Fe2OCl2 (Fddd, no. 70) by r2SCAN+U -> ΔEf -1.3 eV per atom
LiMgGaH6 (P-1, no. 2) by r2SCAN -> ΔEf -0.2 eV per atom
Gd3CrS6 (C2/m, no. 12) by PBE -> ΔEf -1.7 eV per atom
BiFeO3 (I213) by r2SCAN+U -> net spin moment 0.0 Bohr magnetons per atom [expt.: BiFeO3 (perovskite): saturation moment per atom = 0.01 μB (in a saturating field, 5 K, weak ferromagnetism of canted antiferromagnet, epitaxial film, SQUID magnetometry)]
Rb2MnCl6 (Fm-3m, no. 225) by HSE06 -> computed smallest direct gap 2.16 eV
Rb2Fe3O2(BO3)2 (C2, no. 5) by r2SCAN -> maximum atomic magnetic moment μ_max 3.61 μB, saturation magnetization 0.22 T, energy of the lowest non-ferromagnetic order relative to the ferromagnetic state -129 meV per magnetic atom
Ni3Be2Zn3 (P4/mmm, no. 123) by r2SCAN -> volume per atom 11 Å³ per atom
Al3O4F (P-3, no. 147) by r2SCAN+rVV10 -> volume per atom 9 Å³ per atom
Li2CoW2O8 (P-1, no. 2) by a test of r2SCAN+U's magnetic order (no splitting calculated) -> mean altermagnetic spin-splitting energy calculated with the HSE06 hybrid functional 0.000 eV
Li2FeI4 (P-42m, no. 111) by r2SCAN -> ρ_calc 3.84 g/cm^3, cohesive energy per atom 2.76 eV per atom
Ca2BeN2 (I4/mmm, no. 139) by r2SCAN -> ΔEf -1.1 eV per atom
Sr5Pd2Pb (I4/mcm, no. 140) by r2SCAN -> net spin moment 0.0 Bohr magnetons per atom
lithiated spinel LiVO2 by r2SCAN -> volume per atom 9 Å³ per atom
CaTi2O5 (Pmmn, no. 59) by r2SCAN -> computed smallest direct gap 3.53 eV
Zr2Sn2Se5S (Pmn21) by HSE06+D3 -> volume per atom 25 Å³ per atom
AgVF7 (P21, no. 4), element: Ag by PBEsol+U+V -> mean U_LR 6.66 eV, average intersite interaction V with the ligands from linear-response theory 1.15 eV, d-projected weight at the valence-band maximum (VBM) within PBEsol+U+V 23 %